Simulation summary

## Ga1 Sn1 Ta1 in P4/nmm
r2SCAN meta-GGA results
calculated band gap: 0.00 eV

## O7 P2 W1 in I-42d
r2SCAN meta-GGA results
calculated band gap: 0.00 eV

## Al2 Cu1 Rh1 in Cmme, (110) surface
r2SCAN meta-GGA results
work function: 4.78 eV

## Ac1 K1 S2 in R-3m
HSE06 hybrid DFT results
calculated band gap: 3.79 eV

## Er1 Pt4 Sr1 in F-43m
r2SCAN meta-GGA results
density: 15.04 g/cm³
states at Fermi level: 0.699 per eV per atom

## As1 S3 Y3 in Pm-3m
r2SCAN+rVV10 results
formation energy: -2.12 eV/atom

## Ca3AsN in Pnma
HSE06 hybrid DFT results
calculated least direct gap: 1.70 eV
calculated band gap with spin-orbit coupling: 1.66 eV

## zinc-blende CuCl in F-43m
r2SCAN meta-GGA results
net magnetic moment: 0.00 μB/atom

## Al1 Ca1 Ge1 N3 in Cc
r2SCAN+rVV10 results
volume: 12.5 Å³/atom

## Ag1 Pt3 Sn6 in I4/mmm, (112) surface
r2SCAN meta-GGA results
work function: 4.16 eV

## K2 S3 Sn1 in Pnma, (100) surface
r2SCAN meta-GGA results
surface energy: 0.29 J/m2

## Hg1 Ta1 Ti1 W6 in P4/nmm
r2SCAN meta-GGA results
shear modulus: 98 GPa
Young's modulus: 253 GPa

## O9 Si3 Y2 in P6_3/mcm
HSE06 hybrid DFT results
calculated least direct gap: 6.55 eV

## NaCa3Hf4N8 in R-3m
r2SCAN meta-GGA results
shear modulus: 118 GPa
Young's modulus: 288 GPa

## Rh5Cd2B2As in P4/mbm
DFT-LDA results
density: 10.85 g/cm³
energy above competing phases: 14 meV/atom
states at Fermi level: 0.45 per eV per atom

## CdF2·2H2O in C222_1
r2SCAN+D4 results
bulk modulus: 57 GPa